- Au2HgGeTe4 (space group I-42m, tetragonal), uniaxial strain ∥ [100]: +1%: AM05 density of states within about 0.2 eV of the Fermi level 0.150 states/eV per atom
- CdAgZn (space group P-6m2): HSE06 density of states within about 0.2 eV of the Fermi level 0.220 states/eV per atom, mean Fermi velocity 12.01 10⁵ m/s, shear modulus (Hill average) 28.24 GPa, Young's modulus (Hill average) 75.13 GPa, elastic constant C11 137.4 GPa, elastic constant C12 66.10 GPa
- BaYSb (space group P4/nmm), on the lattice of BaCaSb: LDA (remark: doubtful: the average over energy may be far from the value at the Fermi level itself, and can even change the other way) density of states within about 0.2 eV of the Fermi level 1.656 states/eV per atom
- Lu4O (space group Pm-3m, cubic): r2SCAN+rVV10 density of states within about 0.2 eV of the Fermi level 1.243 states/eV per atom
- SrZr2Pt2 (space group I4/mmm, tetragonal): MS1 density of states within about 0.2 eV of the Fermi level 0.520 states/eV per atom
- Cu3AsS4 (space group P-43m, cubic), +2.4% biaxial strain in (001), no Poisson relaxation: PBEsol density of states within about 0.2 eV of the Fermi level 0.383 states/eV per atom, energy relative to the unstrained cell 10.97 meV/atom, mean in-plane stress, positive in tension 3.919 GPa
- ZrTiMo (space group I4mm, tetragonal): optB88-vdW density of states within about 0.2 eV of the Fermi level 1.534 states/eV per atom, mean Fermi velocity 2.405 10⁵ m/s
- ZrAuCuAl (space group F-43m, cubic): rSCAN density of states within about 0.2 eV of the Fermi level 0.334 states/eV per atom, mean Fermi velocity 6.760 10⁵ m/s